Calculated properties

Q: What does r²SCAN+rVV10 give for C₈H₇KO₂Se in P2₁/c?
A: The elastic constant (C44) is 7.5 GPa, the elastic constant (C55) is 8.1 GPa, the elastic constant (C66) is 5.0 GPa, the elastic constant (C15) is -3.2 GPa, the elastic constant (C25) is 0.5 GPa and the elastic constant (C35) is 1.4 GPa.

Q: What does r²SCAN+rVV10 give for GaSnSe in R-3m?
A: The elastic constant (C11) is 53.0 GPa, the elastic constant (C12) is 25.7 GPa, the elastic constant (C13) is 13.9 GPa, the elastic constant (C33) is 41.2 GPa, the elastic constant (C44) is 12.1 GPa and the elastic constant (C14) is -1.5 GPa.